Calculated properties

According to RPBE ΔSCF on r²SCAN+rVV10 geometries, a surface Mo atom (bonded to H and 10 Mo, and to Si of the adsorbate; level with the adsorbate-free surface's top heavy atom; one of 3 alike) beside intact adsorbed SiH3Cl on bare Mo(110) (coverage 0.89 per nm²) (remark: its lab check passed, but had no case like this; at best metastable, as a reacted form is lower) has a BE(Mo 3d5/2) relative to the Fermi edge with single-line experimental calibration of 227.65 eV and a Mo 3d5/2 binding energy shift relative to the substrate peak of -0.25 eV.